Computed values

Calculations on Be₂YTaSi₂ (P3̄m1, #164) with PBEsol yield an E_form of -0.55 eV per atom.

As measured, SnSb2Te4 (R-3m) has a formation enthalpy of -143.6 kJ/mol (298 K, EMF measurements). With rev-vdW-DF2, we obtain for SnSb2Te4 (R-3m) an E_form of -0.18 eV per atom.

With rev-vdW-DF2, we obtain for a nanosheet of NiP₂SnSe₆ (C2, #5) (1-layer-thick film) an E_form of -0.08 eV per atom.

Calculations on GeSnO₄ (Pmn2₁, #31) with PBEsol yield an E_form of -1.74 eV per atom.

Calculations on NbMoN2 (Imm2) with RPBE (remark: doubtful: it includes the strain energy of another functional's geometry) yield an E_form of -0.54 eV per atom.

Calculations on Al₃InGa₂Sb₆ (P1, #1) with PBE yield an E_form of -0.14 eV per atom.

Calculations on LaAlNb₂O₈ (Cm, #8) with r2SCAN yield an E_form of -3.09 eV per atom.

Calculations on MgCd₃O₄ (Pm3̄m, #221) with SevenNet-l3i5 (machine-learned potential) yield an E_form of -1.34 eV per atom.

As measured, Al2SiO5 (Pnma) has a formation enthalpy of -2587.8 kJ/mol (sillimanite, 298 K). With SevenNet-0 (machine-learned potential), we obtain for sillimanite (Al₂SiO₅) (Pnma, #62) an E_form of -2.97 eV per atom.

With SevenNet-l3i5 (machine-learned potential), we obtain for BiSbSeTe₂ (P2/m, #10) (remark: doubtful: it includes the strain energy of another functional's geometry) an E_form of -0.25 eV per atom.

Experimentally, SiO2 (alpha, P3121) has a formation enthalpy of -910.94 kJ/mol (298 K). With PBEsol, we obtain for β-quartz SiO₂ an E_form of -2.84 eV per atom.

With rev-vdW-DF2, we obtain for SiH (P3̄m1, #164) an E_form of 0.06 eV per atom.

With LDA, we obtain for SnPtS₄ (C2/m, #12) (remark: doubtful: it includes the strain energy of another functional's geometry) an E_form of -0.53 eV per atom.

With WC, we obtain for a sheet of Al6Te3Se2S an E_form of -0.49 eV per atom.

With PBEsol+SOC, we obtain for Ge₉Sn₂Si (Cm, #8) (remark: doubtful: it includes the strain energy of another functional's geometry) an E_form of 0.05 eV per atom.

With rev-vdW-DF2, we obtain for Ti₅TaAl₂C₄ (P3m1, #156) (remark: doubtful: it includes the strain energy of another functional's geometry) an E_form of -0.85 eV per atom.

Calculations on a nanosheet of InGaSe₂ (R3m, #160) (1-layer-thick film) with LDA yield an E_form of -0.47 eV per atom.

With SCAN, we obtain for Ba₂OI₂ (Ibam, #72) (remark: doubtful: it includes the strain energy of another functional's geometry) an E_form of -2.54 eV per atom.

In the lab, SnO2 (tetragonal, P42/mnm) shows a formation enthalpy of -581 kJ/mol (293 K). Calculations on alpha-PbO2-type SnO2 (Pbcn) with r2SCAN (remark: doubtful: it includes the strain energy of another functional's geometry) yield an E_form of -1.88 eV per atom.

With LDA, we obtain for Ta2NbGe3Si3 (C2) (remark: doubtful: it includes the strain energy of another functional's geometry) an E_form of -0.44 eV per atom.

Calculations on B₂Nb₂SO₇ (Cm, #8) with PBEsol yield an E_form of -2.29 eV per atom.

Calculations on In3Al2As5 (Imm2) with PET-OMAD-S (machine-learned potential) yield an E_form of -0.28 eV per atom.

Calculations on NiCo₂SiGe (P6̄m2, #187) with vdW-DF (remark: doubtful: it includes the strain energy of another functional's geometry) yield an E_form of -0.07 eV per atom.

Calculations on a sheet of ZrTe2 (P-3m1) (1 layer) with PET-OMAD-S (machine-learned potential) (remark: doubtful: it includes the strain energy of another functional's geometry) yield an E_form of -0.86 eV per atom.